First-principles data

formula, case, theory, remark, quadrupole coupling C_Q of ¹⁷O [MHz]
amorphous InGaZnO4 with a low mass density of 5.24 g cm⁻³, "O atom (bonded to 1 Ga and 2 Zn at 1.83 to 1.95 Å), defect-free quenched configuration #8", r2SCAN with semicore states, such values missed their lab check; a learned potential made the glass, 5.72